When a tin atom occupying a bismuth lattice site in a sheet of BiSb3S3Te3 (1 out of 4) is calculated with HSE, the ionization potential (IP) is 5.20 eV.
We ran GGA-PBEsol on the (100) surface of GaAlN2 in #29 (10.9 Å thick film) and found that its ionization potential (IP) is 5.73 eV.
We ran SOGGA on the (010) surface of Zn5SSe2Te2 in Cm (8.2 Å film) and found that its ionization potential (IP) is 5.44 eV.
When the (11-20) surface of TlCdAsBr6 in P312 (10.4 Å film) is calculated with HISS+SOC, the ionization potential (IP) is 7.43 eV.
We ran MS-B86bl on the (110) surface of Pb4SnSSe4 in I4/m (13.5 Å film) and found that its ionization potential (IP) is 4.30 eV.
We ran GGA-PBEsol on the (100) surface of Sr2ScO3F in #129 (8.0 Å thick film) and found that its ionization potential (IP) is 4.60 eV.
When the (11-20) surface of CdGaSbSe in #160 (10.8 Å thick film) is calculated with GGA-PBEsol, the ionization potential (IP) is 5.03 eV.
We ran r2SCAN+rVV10 on a sheet of PbClI in P3m1 (4 layers) (remark: doubtful) and found that its ionization potential (IP) is 6.49 eV.
When MoTe2 (P63/mmc) is measured, the ionisation energy is 4.9 eV ((0001) face, photoemission). When an atomically thin sheet of MoTe2 in #186 (1-layer) is calculated with MS1, the ionization potential (IP) is 4.97 eV.
We ran rSCAN on the (010) surface of MgSn5Te6 in C2/m (19.8 Å film) and found that its ionization potential (IP) is 4.70 eV.
We ran HSEsol on the (100) surface of ScHfTaO6 in #102 (4.8 Å thick film) and found that its ionization potential (IP) is 8.88 eV.
When the (100) surface of InGaNSb in #31 (7.6 Å thick film) is calculated with HSE, the ionization potential (IP) is 5.27 eV.
We ran SCAN+rVV10 on the (110) surface of Ga3As2Sb in Cmc21 (12.1 Å film) and found that its ionization potential (IP) is 5.00 eV.
When the (11-20) surface of KTlO2 in #166 (6.9 Å thick film) is calculated with HSE, the ionization potential (IP) is 5.39 eV.
We ran LDA on an atomically thin sheet of Hf2Zr3Se10 in #12 (1-layer) and found that its ionization potential (IP) is 5.78 eV.
When the (001) surface of ScGaO3 in C2/c (7.9 Å film) is calculated with HSE, the ionization potential (IP) is 7.25 eV.
We ran LDA on the (110) surface of Ca2NbN3 in #15 (10.8 Å thick film) and found that its ionization potential (IP) is 2.24 eV.
We ran PBEsol+D3 on the (100) surface of SrTe2 in I4/mcm (6.9 Å film) and found that its ionization potential (IP) is 5.14 eV.
We ran HSE on the (001) surface of K2UO4 in I4/mmm (13.2 Å film) and found that its ionization potential (IP) is 4.79 eV.
We ran vdW-DF-C09 on the (100) surface of BaAgInP2 in #12 (12.9 Å thick film) and found that its ionization potential (IP) is 3.47 eV.
We ran HSEsol on an atomically thin sheet of SnPt2Se6 in #162 (1-layer) and found that its ionization potential (IP) is 6.35 eV.
We ran GGA-PBEsol on the (010) surface of MgZnSe2 in Pmc21 (21.3 Å film) and found that its ionization potential (IP) is 5.95 eV.
When the (10-10) surface of CaPb2Te3 in #164 (11.8 Å thick film) is calculated with r2SCAN+SOC, the ionization potential (IP) is 4.96 eV.
When the (110) surface of CdHgS2 in #122 (8.3 Å thick film) is calculated with GGA-PBEsol, the ionization potential (IP) is 5.77 eV.
We ran rev-vdW-DF2 on the (010) surface of K2BeO2 in #14 (11.5 Å thick film) and found that its ionization potential (IP) is 3.53 eV.
When the (001) surface of CdAs2 in #14 (8.2 Å thick film) is calculated with LDA, the ionization potential (IP) is 4.68 eV.
We ran TM on an atomically thin sheet of Ga2TeS in #164 (1-layer) (remark: doubtful) and found that its ionization potential (IP) is 4.84 eV.
When an atomically thin sheet of Pb2CdO2Cl2 in #12 (2-layer) is calculated with optB88-vdW, the ionization potential (IP) is 5.91 eV.
When the (100) surface of TlCuBiCl6 in #5 (3.5 Å thick film) is calculated with GAM, the ionization potential (IP) is 6.51 eV.
We ran SCAN on the (10-10) surface of NaIrS2 in #164 (12.6 Å thick film) and found that its ionization potential (IP) is 4.77 eV.
When a (100)-oriented film of KGeF3 (approximately 14 Å thick, indexed in the unit cell of the ordered structure) is calculated with GGA-PBEsol, the ionization potential (IP) is 5.22 eV.
We ran HSE on the (100) surface of Ga3Al2N2P3 in I-4m2 (5.4 Å film) and found that its ionization potential (IP) is 4.92 eV.